First-principles data

r2SCAN, with a whole hole gives NiNd2BaO5 in Immm, No. 71 a X-ray absorption cross section at the first maximum of the oxygen K edge in the full-core-hole approximation of 1.187 Mb, a position of the lowest-energy peak in the oxygen K-edge X-ray absorption spectrum calculated with a full 1s core hole of 534.5 eV, an O K-edge E_0 (first inflection, FCH) of 530.1 eV and an energy of the strongest O K-edge peak (full core hole) of 534.5 eV. r2SCAN, with a whole hole predicts that CaCrP2O7 in P-1 has a X-ray absorption cross section at the first maximum of the oxygen K edge in the full-core-hole approximation of 1.550 Mb, a position of the lowest-energy peak in the oxygen K-edge X-ray absorption spectrum calculated with a full 1s core hole of 536.89 eV, an O K-edge E_0 (first inflection, FCH) of 534.3 eV and an energy of the strongest O K-edge peak (full core hole) of 536.9 eV.